Simulation summary

Formula & Space group & Theory & Result \\
\hline
LaYCuZn intermetallic & No. 99 & MACE-MPA-0 (machine-learned potential) & lowest optical phonon frequency at Γ (imaginary shown as negative) 63.87 cm-1 \\
AgZn2AlTe4 & I-42m & DFT (r2SCAN) & lowest optical phonon frequency at Γ (imaginary shown as negative) 43.67 cm-1; average electronic part of the relative permittivity 7.815; isotropically averaged refractive index n(λ → ∞) 2.796 \\
Co2Sn3Pb & Fmm2 & DFT (PBEsol) & lowest optical phonon frequency at Γ (imaginary shown as negative) 91.49 cm-1 \\
TaRu$_{5}$ intermetallic & No. 65 & DFT (PBEsol) & lowest optical phonon frequency at Γ (imaginary shown as negative) 105.5 cm-1 \\